Task: estimate the DFT (r2SCAN) result for TbRuAsO in P4/nmm.
Answer: E$_{form}$ -2.1 eV per atom